{"formula": "OH-terminated monoclinic HfO₂(-111) (2.3 terminal and 2.3 bridging OH nm⁻²)", "case": "bis(cyclopentadienyl)ruthenium adsorbed, 1.31 nm² of surface per supercell", "xc": "r2SCAN+rVV10", "remark": "the reference surface relaxed to a lower form", "shortest distance from the molecule's C to the surface's Hf [Å]": 2.87, "net Bader charge of the adsorbed molecule [e]": 0.03}